CaCN2 (space group R-3m, rhombohedral); r2SCAN, of the electrons alone; real part of the refractive index: 1.790; n_max − n_min: 0.463
Be5Lu6F28 (space group I-4m2, tetragonal); r2SCAN, of the electrons alone, at long wavelengths; real part of the refractive index: 1.412; n_max − n_min: 0.021
Cs2Na3C2N7 (space group Fmmm, orthorhombic); r2SCAN, of the electrons alone, at long wavelengths; real part of the refractive index: 1.700; n_max − n_min: 0.055
PaLiN2 (space group R-3m, rhombohedral); r2SCAN, of the electrons alone, at long wavelengths; real part of the refractive index: 2.860; n_max − n_min: 0.465
ReTlO4 (space group Cmc2_1, orthorhombic); r2SCAN, of the electrons alone, at long wavelengths; real part of the refractive index: 1.819; n_max − n_min: 0.022
LiRbSiO3 (space group Cc, monoclinic); r2SCAN, of the electrons alone, at long wavelengths; real part of the refractive index: 1.598; n_max − n_min: 0.029
TiMg2SiO6 (space group R3, rhombohedral); r2SCAN, of the electrons alone, at long wavelengths; real part of the refractive index: 1.947; n_max − n_min: 0.170
anti-ReO3 Cu3N; r2SCAN, of the electrons alone, at long wavelengths; real part of the refractive index: 3.540; n_max − n_min: 0.000
β-Na2S2; r2SCAN, of the electrons alone, at long wavelengths; real part of the refractive index: 1.932; n_max − n_min: 0.364
SnCuNd3S7 (space group P6_3, hexagonal); r2SCAN, of the electrons alone, at long wavelengths; real part of the refractive index: 2.651; n_max − n_min: 0.055
MoV2O8 (space group Pmn2_1, orthorhombic); r2SCAN, of the electrons alone, at long wavelengths; real part of the refractive index: 2.302; n_max − n_min: 0.592
half-Heusler MgLiSb; r2SCAN, of the electrons alone, at long wavelengths; real part of the refractive index: 3.153; n_max − n_min: 0.000
Ta2Hg2O7 pyrochlore; r2SCAN, of the electrons alone, at long wavelengths; real part of the refractive index: 2.487; n_max − n_min: 0.000
RbF3 (space group R-3m, rhombohedral); r2SCAN, of the electrons alone, at long wavelengths; real part of the refractive index: 1.608; n_max − n_min: 0.623
Y2O2Se (space group I4/mmm, tetragonal); r2SCAN, of the electrons alone, at long wavelengths; real part of the refractive index: 2.350; n_max − n_min: 0.235
rhombohedral LaOF (space group R-3m); r2SCAN, of the electrons alone, at long wavelengths; real part of the refractive index: 1.770; n_max − n_min: 0.173